Simulation summary

[r2SCAN+rVV10] Cl–Si(100)(2×1) with one Si–Cl bond per dimer atom, F atom (in F2Si; bonded to Si; one of 2 alike) of reacted SiF2 (turned into ClF2Si (with Cl from the slab, on Si)), adsorbate coverage of 0.85 per nm² (remark: other products may be lower): interatomic distance between bonded F and Si atoms = 1.58 angstrom, z coordinate relative to the highest non-hydrogen atom of the slab without adsorbate = 0.5 angstrom